Task: estimate the rev-vdW-DF2 result for the band of the antisymmetric C-H stretch of CH3 bonded to N (the higher in wavenumber of 2 such; one mode per cell) at the reacting site after the step (O)2Hf(NEtMe)2* + H2O → (O)2Hf(NEtMe)(OH)* + HNEtMe (earlier: Hf(NEtMe)4 binds at O-H and loses NEtMe as HNEtMe, then the grafted group loses NEtMe as HNEtMe to another O-H) on OH-terminated amorphous SiO2 (4.1 OH nm⁻²) (1.5 nm² cell) (remark: such values missed their lab check in r2SCAN+rVV10; one small patch, and a learned potential made the glass; the product may have lower forms).
Answer: harmonic frequency 2998 cm^-1

Task: estimate the r2SCAN result for a Si_Ga-Mn_Ga pair in wurtzite GaN (charge +1, Cs symmetry, local vibrational mode: the 8th highest of 8, in a phonon gap) (remark: its lab check passed, but had no case like this).
Answer: harmonic vibrational frequency 387 cm^-1 and harmonic frequency with the defect's ²⁸Si replaced by ³⁰Si 382 cm^-1

Q: What does rev-vdW-DF2 give for the band of the rock of SiH2 bonded to Cl and Si (mixed with the motion of the slab's own bonds; one mode per cell) at the reacting site after the step SiH2Cl2(g) → SiH2Cl* + Cl* (at two neighbouring top atoms (bare Si and bare Si)) on otherwise H-terminated Si(111) (1.2 nm² cell) (remark: the product may have lower forms)?
A: The harmonic frequency is 470 cm^-1.

Task: estimate the PBEsol result for the band of the symmetric Pt-C stretch of CH3 bonded to Pt (one mode per cell) at the reacting site after the step Pt(MeCp)Me3 → C9H15Pt* + H* (Pt(MeCp)Me3 dissociates at a C-H bond of the ring's methyl) on Ru(0001) with no preadsorbed species (1.0 nm² cell) (remark: such values missed their lab check in r2SCAN+rVV10; the product may have lower forms).
Answer: harmonic frequency 571 cm^-1

Q: What does PBEsol give for the band of the twist of CH2 bonded to two C (mixed with the rock of CH3 bonded to C; bend of CH bonded to two C and Ru; one mode per cell) at the reacting site after the step N-H* + Ru(EtCp)(dmpd) → N-Ru(EtCp)* + Hdmpd (dmpd = 2,4-dimethylpentadienyl) on β-Si3N4(0001) (NH2: 6.0 nm⁻², NH: 6.0 nm⁻²) (1.5 nm² cell) (remark: such values missed their lab check in r2SCAN+rVV10; the product may have lower forms)?
A: The harmonic frequency is 1227 cm^-1.

Task: estimate the PBEsol result for the band of the symmetric C-H stretch of CH2 bonded to Al and C (one mode per cell) at the reacting site after the step O-H* + AlEt3 → O-AlEt2* + C2H6 on hydroxylated (-111)-oriented monoclinic HfO2 surface with 2.3 × 10¹⁴ terminal and 2.3 × 10¹⁴ bridging OH per cm² (1.3 nm² cell) (remark: such values missed their lab check in r2SCAN+rVV10; the product may have lower forms).
Answer: harmonic frequency 2923 cm^-1

Q: What does HSE06 at r2SCAN's lattice give for a Sc_Mg-B_Mg pair in periclase (MgO) (charge 0, C1 symmetry, local vibrational mode: the 2nd highest of 2, an asymmetric O-B-O stretch) (remark: its lab check passed, but had no case like this)?
A: The harmonic vibrational frequency is 824 cm^-1.